First-principles data

At the r2SCAN+rVV10 level, the reaction S-S + HBr → S-Br + H-S of one molecule with one S-S bond in GeS2 in non-crystalline form (at one 2.05 Å bond picked for a low transition state, with the attacked S bonded to 1 S and 1 Ge, and the leaving S to 1 S and 1 Ge at an angle of 101° to the bond, at the transition state) (remark: a learned potential made the glass; other bonds change too; the highest of 2 saddles) shows a Bader atomic charge Q of the attacked sulfur centre of -0.11 e, a Bader charge on the leaving S atom of -0.66 e, a Bader charge of the bromine from the molecule of -0.11 e and a net atomic charge of the transferred H from Bader analysis of 0.20 e.